First-principles data

cubic yttria (Ia-3), nitrogen replacing oxygen, μ_tot(q = 0) = 1 μB, μ_tot(q = -1) = 0 μB / HSE06 hybrid DFT (remark: the host also self-traps holes; such values missed their lab check) / emission FWHM at 0 K for hole capture in charge state -1 0.52 eV
rutile tin dioxide (P42/mnm), mercury replacing tin, μ_tot(q = 0) = 2 μB, μ_tot(q = -1) = 1 μB / HSE06 hybrid DFT (remark: such values missed their lab check) / emission FWHM at 0 K for hole capture in charge state -1 0.46 eV
zinc-blende gallium arsenide (F-43m), arsenic vacancy adjacent to boron replacing gallium, μ_tot(q = +3) = 0 μB, μ_tot(q = +2) = 1 μB / r2SCAN meta-GGA (remark: one charge is never the lowest (negative U); such values missed their lab check) / FWHM at 0 K of the luminescence from electron capture by a centre of charge +3 0.08 eV
wurtzite aluminum nitride, aluminum vacancy adjacent to gallium replacing aluminum, spin state with total moment 1 μB for defect charge -2 and 0 μB for defect charge -3, metastable form of the defect at charge -2 / r2SCAN meta-GGA (remark: such values missed their lab check) / FWHM at 0 K of the luminescence from electron capture by a centre of charge -2 0.50 eV / emission FWHM at 0 K for hole capture in charge state -3 0.40 eV
tetragonal STO (I4/mcm), osmium replacing titanium, μ_tot(q = +1) = 3 μB, μ_tot(q = 0) = 2 μB / r2SCAN meta-GGA (remark: depends on the cell's size; may include a distortion of the host itself; such values missed their lab check) / emission FWHM at 0 K for hole capture in charge state 0 0.47 eV
alpha-quartz germania (P3121), phosphorus replacing germanium, μ_tot(q = 0) = 1 μB, μ_tot(q = -1) = 0 μB / HSE06 hybrid DFT (remark: one charge is never the lowest (negative U); such values missed their lab check) / emission FWHM at 0 K for hole capture in charge state -1 0.52 eV
diamond cubic Si (Fd-3m), S on Si's site next to interstitial O, net spin 0 μB at charge +2 and 1 μB at charge +1 / DD-r²SCAN (remark: such values missed their lab check) / FWHM at 0 K of the luminescence from electron capture by a centre of charge +2 0.05 eV
beta-gallium(III) oxide, oxygen vacancy adjacent to hafnium replacing gallium, on the 6-fold O-coordinated Ga site (mean Ga–O 2.00 Å) and the 4-fold Ga-coordinated O site (mean O–Ga 2.01 Å), magnetic moment 1 μB in the +2 charge state and 0 μB in the +1 state, metastable configuration for charges +2 and +1 / HISS (remark: one charge is never the lowest (negative U); the pair isn't bound at some charges; such values missed their lab check) / FWHM at 0 K of the luminescence from electron capture by a centre of charge +2 0.51 eV
HfZrO4 (Pc), C on O's site, on the O site with 2 Hf + 2 Zr neighbours at a mean 2.19 Å, net spin 0 μB at charge +2 and 1 μB at charge +1, in a metastable form at charge +1 / DD-r²SCAN (remark: it has rearranged away from the named sites; one charge is never the lowest (negative U); the host also self-traps holes; such values missed their lab check) / emission FWHM at 0 K for hole capture in charge state +1 0.50 eV
β-silicon nitride (P63/m), oxygen interstitial adjacent to phosphorus replacing silicon, μ_tot(q = 0) = 1 μB, μ_tot(q = -1) = 0 μB / HSE06 hybrid DFT (remark: it has rearranged away from the named sites; such values missed their lab check) / FWHM at 0 K of the luminescence from electron capture by a centre of charge 0 0.67 eV
4H-SiC (P63mc), P on Si's site next to a vacancy of C, on the hexagonal site of Si and the quasi-cubic site of C, net spin 0 μB at charge +3 and 1 μB at charge +2, in a metastable form at charge +2 / HISS (remark: the pair isn't bound at some charges; such values missed their lab check) / FWHM at 0 K of the luminescence from electron capture by a centre of charge +3 0.38 eV
HfSiO4 (I41/amd), Ge on Hf's site, net spin 0 μB at charge 0 and 1 μB at charge -1 / r2SCAN meta-GGA (remark: one charge is never the lowest (negative U); such values missed their lab check) / FWHM at 0 K of the luminescence from electron capture by a centre of charge 0 0.67 eV / emission FWHM at 0 K for hole capture in charge state -1 0.56 eV
sapphire (aluminum oxide), niobium replacing aluminum, μ_tot(q = +2) = 0 μB, μ_tot(q = +1) = 1 μB / HSE06 hybrid DFT (remark: such values missed their lab check) / FWHM at 0 K of the luminescence from electron capture by a centre of charge +2 0.75 eV / emission FWHM at 0 K for hole capture in charge state +1 0.74 eV
monoclinic hafnia (P21/c), silicon replacing hafnium adjacent to niobium replacing hafnium, μ_tot(q = +2) = 1 μB, μ_tot(q = +1) = 0 μB / HISS (remark: the same atoms are lower as another defect; such values missed their lab check) / FWHM at 0 K of the luminescence from electron capture by a centre of charge +2 0.60 eV
cubic boron nitride, antisite boron on the nitrogen sublattice, μ_tot(q = +4) = 0 μB, μ_tot(q = +3) = 1 μB / r2SCAN meta-GGA (remark: one charge is never the lowest (negative U); an unsure charge correction; such values missed their lab check) / FWHM at 0 K of the luminescence from electron capture by a centre of charge +4 0.64 eV
rhombohedral perovskite LAO, vanadium replacing aluminum, μ_tot(q = 0) = 2 μB, μ_tot(q = -1) = 3 μB / DD-r²SCAN (remark: such values missed their lab check) / emission FWHM at 0 K for hole capture in charge state -1 0.57 eV